Computed values

Sr₁₀Al₄Si₆O [No. 71], r2SCAN-relaxed structure, a < b < c
functional: PBEsol + Boltzmann transport with a constant mean free path
remark: not checked against measurements
orbital magnetoresistance with the field perpendicular to the current (three-axis average, field × mean free path = 100 T nm): 2.4 %
orbital magnetoresistance with the field perpendicular to the current (three-axis average, field × mean free path = 1000 T nm): 110 %
longitudinal Lorentz-force magnetoresistance Δρ/ρ0 (three-axis mean, B × mean free path = 100 T nm): 0.71 %
longitudinal Lorentz-force magnetoresistance Δρ/ρ0 (three-axis mean, B × mean free path = 1000 T nm): 18 %

wurtzite GaN [P63mc], As on Ga's site, charge +2, no free-carrier scattering, averaged over directions
functional: r2SCAN + T-matrix and Boltzmann transport
remark: this method missed its lab check on dopants that give free carriers; the defect's scattering is probably a little low
defect concentration for a 10% reduction in lattice thermal conductivity at 300 K: 2.3e+19 cm⁻³
defect concentration for a 50% reduction in lattice thermal conductivity at 300 K: 5.4e+20 cm⁻³

SiH3N(CH3)2 adsorbed on Ni-terminated δ-Ni2Si(100) (axes b < a < c) precovered with 1.3 iPr-amd per nm², 1.57 nm² cell, iPr-amd: N,N'-diisopropylacetamidinate
functional: RPBE//rev-vdW-DF2
remark: the same calculation in rev-vdW-DF2 missed its lab check on clean surfaces; the surface itself rearranges; the layer rearranges into a higher form than its reference, and a lower one may exist; an adsorbed state may be short-lived; it may split as it lands; the clean surface's cell may differ in width
adsorption energy difference from the bare surface (positive if weaker): 0.60 eV

amorphous mixed oxide of indium, gallium and zinc in the atomic proportions 2:1:2, O atom (bonded to 1 In, 1 Ga and 2 Zn; 2.51 Å from the defect) at an O vacancy (charge 0; the missing O was bonded to 2 In and 2 Zn; nearest metals Zn at 1.6 Å, Zn at 1.7 Å, In at 1.9 Å, In at 2.6 Å and Ga at 3.4 Å)
functional: HSE06 on r2SCAN geometries
remark: such values missed their lab check; a learned potential made the glass
C_Q(¹⁷O): -2.63 MHz